r2SCAN+rVV10 run on HNEtMe adsorbed on Si(100)-(2×1), with one H on each dimer atom, adsorbed without dissociation, 0.85/nm² finished: minimum non-bonding H···H separation, adsorbate to surface = 2.24 Å
r2SCAN+rVV10 run on SiHMe3 adsorbed on AlN(0001), with NH2 on three in four of the top Al atoms and NH3 on the rest, coverage 1.00 per nm², intact (remark: the slab has an unscreened polarization field) finished: minimum non-bonding H···H separation, adsorbate to surface = 2.33 Å
r2SCAN+rVV10 run on Hf(NMe2)4 adsorbed on GaN(0001), with NH2 on three in four of the top Ga atoms and NH3 on the rest, coverage 0.95 per nm², intact (remark: the slab has an unscreened polarization field) finished: minimum non-bonding H···H separation, adsorbate to surface = 2.06 Å, largest change in Hf–N bond distance upon adsorption = 0.026 Å
r2SCAN+rVV10 run on SiHMe3 adsorbed on amorphous SiO2 with 4.1 OH per nm², adsorbed without dissociation, 0.69/nm² (remark: one small patch, and a learned potential made the glass; the surface is metastable, as it has a lower form) finished: minimum non-bonding H···H separation, adsorbate to surface = 1.98 Å, largest change in Si–H bond distance upon adsorption = 0.019 Å